Computed values

MnAs [P6_3/mmc, #194]
functional: DFT (r2SCAN)
formation enthalpy: -0.3 eV/atom
observed: MnAs (kaneite, P63/mmc): formation enthalpy = -57.3 kJ/mol, or -0.297 eV/atom (single crystal, 298.15 K)

AuTaSe [P-3, #147]
functional: r2SCAN+rVV10
formation enthalpy: -0.3 eV/atom

SrTi3Au5 [C2/m, #12]
functional: DFT (r2SCAN)
formation enthalpy: -0.5 eV/atom

BaMg3O4 [P2_1/m, #11]
functional: DFT (r2SCAN)
formation enthalpy: -2.9 eV/atom

ZnGaSnSb3 [Cc, #9]
functional: r2SCAN+rVV10
formation enthalpy: -0.1 eV/atom

Cs2Co2O5 [Cmcm, #63]
functional: DFT (r2SCAN)
formation enthalpy: -1.3 eV/atom

Ca2Ga(CN3)(CN2) [P1, #1]
functional: DFT (r2SCAN)
formation enthalpy: -0.7 eV/atom

NiSc2O4 [Cmc2_1, #36]
functional: r2SCAN+U
formation enthalpy: -3.1 eV/atom